Calculated properties

Q: What does r²SCAN give for beryllium diffusion via vacancies in Zr (space group P6_3/mmc, No. 194) (substituting for Zr, as a complex with a vacant Zr site)?
A: The transition-state beryllium magnetic moment is 0 μ_B, the defect relaxation volume in the saddle-point configuration is -19.3 Å3 and the shortest Be-Zr interatomic distance at the saddle point is 2.67 Å.

Task: estimate the r²SCAN result for an extra Be atom in amorphous NbN (relaxed from the largest voids, mean over sites) (remark: a learned potential made the glass).
Answer: atomic magnetic moment of Be at the saddle of the minimum-barrier hop 0 μ_B and nearest-neighbour distance of Be at the saddle point of the lowest-barrier hop 1.62 Å

Task: estimate the r²SCAN result for beryllium diffusion via vacancies in Ti (space group P6_3/mmc, No. 194) (substituting for Ti, as a complex with a vacant Ti site).
Answer: magnetic moment of Be in the lowest-energy state 0.02 μ_B, ground-state relaxation volume -14.0 Å3 and shortest Be-Ti distance in the lowest-energy state 2.72 Å